Calculated properties

crystal & case & functional & remark & result \\
\hline
W-site K in amorphous W₆₄B₂₀N₁₆ & mean over sites & RPBE on r2SCAN geometries & not checked against measurements; a learned potential made the glass & substitution energy (against bulk K and bulk W) 5.07 eV \\
Zr substituted for a single top-layer atom at the (111) face of ferromagnetic Ni & - & r2SCAN+rVV10 on rescaled rev-vdW-DF2 geometries & the same calculation in rev-vdW-DF2 missed its lab check on pure metals & substitution energy (Zr taken from solid Zr, Ni returned to ferromagnetic solid Ni) -1.24 eV; segregation energy (from the like site 4.0 Å deep, negative if this site is favored) -0.85 eV \\
Nb_Ta defect 2.2 Å below the Ta(110) surface & - & r2SCAN+rVV10 on rescaled rev-vdW-DF2 geometries & the same calculation in rev-vdW-DF2 missed its lab check on pure metals & substitution energy (Nb taken from solid Nb, Ta returned to solid Ta) 0.01 eV; segregation energy (from the like site 4.6 Å deep, negative if this site is favored) 0.01 eV \\
Zn-substituted ScSi(010) (Sc-terminated, one Sc → Zn, site depth 4.8 Å) & axes c < a < b & RPBE on rescaled rev-vdW-DF2 geometries & the same calculation in rev-vdW-DF2 missed its lab check on pure metals & substitution energy (Zn taken from solid Zn, Sc returned to solid Sc) 2.54 eV \\
Zr in place of one Pt atom 4.6 Å below the Pt(111) surface & - & rev-vdW-DF2 & this method missed its lab check on pure metals & substitution energy (Zr taken from solid Zr, Pt returned to solid Pt) -4.39 eV \\
H substituting for one Zr atom at a depth of 1.1 Å in Si-terminated ZrSi₂(021) & axes c < a < b, H sits at the side of the vacancy, whose formation is included & RPBE on rescaled rev-vdW-DF2 geometries & the same calculation in rev-vdW-DF2 missed its lab check on pure metals; metastable, as the impurity lies lower away from the site & substitution energy (H taken from gaseous ½ H2, Zr returned to solid Zr) 4.02 eV; segregation energy (from the like site 4.6 Å deep, negative if this site is favored) -0.42 eV \\
Ti-site Sn in amorphous TiB₂ & mean over sites & RPBE on r2SCAN geometries & not checked against measurements; a learned potential made the glass & substitution energy (against bulk Sn and bulk Ti) 4.16 eV \\
substitutional Ru at the Si site 3.3 Å below the Ni/Si-terminated NiSi(010) surface & axes b < a < c & BEEF-vdW on rescaled rev-vdW-DF2 geometries & the same calculation in rev-vdW-DF2 missed its lab check on pure metals & substitution energy (Ru taken from solid Ru, Si returned to solid Si) 1.37 eV; segregation energy (from the like site 5.0 Å deep, negative if this site is favored) -1.14 eV \\
Zr in place of one Si atom 0.4 Å below the Si-terminated TaSi2(10-12) surface & - & r2SCAN+rVV10 on rescaled rev-vdW-DF2 geometries & the same calculation in rev-vdW-DF2 missed its lab check on pure metals & substitution energy (Zr taken from solid Zr, Si returned to solid Si) 0.53 eV; segregation energy (from the like site 4.2 Å deep, negative if this site is favored) -1.33 eV \\
Ru(10-15) (stepped surface) with Zr on one top-plane Ru site & - & rev-vdW-DF2 & this method missed its lab check on pure metals & substitution energy (Zr taken from solid Zr, Ru returned to solid Ru) -1.93 eV; segregation energy (from the like site 3.9 Å deep, negative if this site is favored) -1.31 eV \\
Br in place of one Al atom 2.9 Å below the Al-terminated NiAl(100) surface & - & r2SCAN+rVV10 on rescaled rev-vdW-DF2 geometries & the same calculation in rev-vdW-DF2 missed its lab check on pure metals; the clean slab may be magnetic; run without spin, though it may be magnetic & substitution energy (Br taken from gaseous HBr minus ½ H2, Al returned to solid Al) 4.75 eV \\
Pd in place of one Mo atom 2.4 Å below the Si-terminated hexagonal MoSi2(10-11) surface & - & rev-vdW-DF2 & this method missed its lab check on pure metals & substitution energy (Pd taken from solid Pd, Mo returned to solid Mo) 0.68 eV; segregation energy (from the like site 4.6 Å deep, negative if this site is favored) -0.66 eV \\
Mg_Si defect 3.4 Å beneath the Si/Ti-terminated (210) surface of TiSi & axes b < c < a & rev-vdW-DF2 & this method missed its lab check on pure metals & substitution energy (Mg taken from solid Mg, Si returned to solid Si) 2.82 eV; segregation energy (from the like site 5.0 Å deep, negative if this site is favored) 0.17 eV \\
Sc_Rh defect 3.7 Å below the Rh(100) surface & - & rev-vdW-DF2 & this method missed its lab check on pure metals & substitution energy (Sc taken from solid Sc, Rh returned to solid Rh) -1.93 eV \\
Ir_Si defect 2.6 Å beneath the Si/Ti-terminated (0001) surface of Ti₅Si₃ & - & rev-vdW-DF2 & this method missed its lab check on pure metals; not fully relaxed & substitution energy (Ir taken from solid Ir, Si returned to solid Si) 0.37 eV \\
Ru-site Pd in amorphous Ru₇₂B₂₈ & mean over sites & RPBE on r2SCAN geometries & not checked against measurements; a learned potential made the glass & substitution energy (against bulk Pd and bulk Ru) 0.35 eV \\
Ir_Co defect 0.1 Å beneath the Co/Si-terminated (100) surface of CoSi & - & rev-vdW-DF2 & this method missed its lab check on pure metals; the clean slab may be magnetic & substitution energy (Ir taken from solid Ir, Co returned to ferromagnetic solid Co) -0.28 eV \\
Nb_Ir defect 3.8 Å below the Ir(100) surface & - & BEEF-vdW on rescaled rev-vdW-DF2 geometries & the same calculation in rev-vdW-DF2 missed its lab check on pure metals; the real surface reconstructs, unlike this one & substitution energy (Nb taken from solid Nb, Ir returned to solid Ir) -1.72 eV \\
one rhodium atom incorporated substitutionally on the silicon sublattice of TiSi₂ (C54 phase) 4.6 Å below the Si/Ti-terminated (131) surface & axes a < b < c & r2SCAN+rVV10 on rescaled rev-vdW-DF2 geometries & the same calculation in rev-vdW-DF2 missed its lab check on pure metals & substitution energy (Rh taken from solid Rh, Si returned to solid Si) 1.05 eV \\
Ta-site Ga in amorphous Ir₄₅Ta₅₅ & mean over sites & RPBE on r2SCAN geometries & not checked against measurements; a learned potential made the glass; only 2 sites gave a value & substitution energy (against bulk Ga and bulk Ta) 0.01 eV \\
Pd in place of one Cu atom 3.5 Å below the Al-terminated θ-CuAl2(001) surface & - & rev-vdW-DF2 & this method missed its lab check on pure metals & substitution energy (Pd taken from solid Pd, Cu returned to solid Cu) -1.23 eV \\
Ir-site Na in amorphous Ir₄₅Ta₅₅ & mean over sites & RPBE on r2SCAN geometries & not checked against measurements; a learned potential made the glass; only 2 sites gave a value & substitution energy (against bulk Na and bulk Ir) 3.44 eV \\
Ru-site Si in amorphous Ru₈₀P₂₀ & mean over sites & PBEsol on r2SCAN geometries & not checked against measurements; a learned potential made the glass & substitution energy (against bulk Si and bulk Ru) -1.26 eV \\
In_Mo defect 5.2 Å below the Mo(111) surface & - & rev-vdW-DF2 & this method missed its lab check on pure metals & substitution energy (In taken from gaseous InH3 minus 3/2 H2, Mo returned to solid Mo) -0.64 eV \\